DFT results

* GaN, pair made of a Ga vacancy and a S-on-N substitution, charge 0, spin 1, about C1 symmetry, nucleus: Ga with 4 N at 1.93 to 1.97 Å, 1.93 Å from the atom with the most spin: PBEsol on HSE06 geometries quadrupole coupling eQVzz/h of ⁶⁹Ga 15.5 MHz, net spin on the atom (in its Voronoi cell) -0.003 electrons
* monoclinic Ga₂O₃, pair made of Li at an interstitial site and a Li-on-Ga substitution, charge 0, spin 1/2, on the Ga site with 4 O at a mean 1.84 Å, about C1 symmetry, nucleus: Ga with 4 O at 1.82 to 1.86 Å, 3.31 Å from the atom with the most spin: HSE06 (remark: a lower, rearranged state exists) quadrupole coupling eQVzz/h of ⁶⁹Ga 16.2 MHz, field-gradient asymmetry η 0.60, net spin on the atom (in its Voronoi cell) -0.002 electrons, net s spin on the atom (in its PAW sphere) -0.001 electrons, net p spin on the atom (in its PAW sphere) -0.002 electrons, net d spin on the atom (in its PAW sphere) 0.001 electrons
* monoclinic ZrO2 (P21/c), Ga on Zr's site next to interstitial F, charge -1, spin 1/2, about C1 symmetry, nucleus: Ga with 4 O at 1.90 to 1.97 Å, part of the defect, 3.56 Å from the atom with the most spin: DD-PBE0 on HSE06 geometries (remark: this charge is never the stable one) quadrupole coupling eQVzz/h of ⁶⁹Ga 23.5 MHz, net spin on the atom (in its Voronoi cell) 0.000 electrons
* InGaZnO₄ (P2/m, monoclinic), Rh-on-Ga substitution, Ga and Zn ordered in rows, charge -1, spin 1/2, about Cs symmetry, nucleus: Ga with 5 O at 1.92 to 1.98 Å, 3.1 Å from the atom with the most spin: r²SCAN on HSE06 geometries quadrupole coupling eQVzz/h of ⁶⁹Ga -12.7 MHz, net spin on the atom (in its Voronoi cell) 0.000 electrons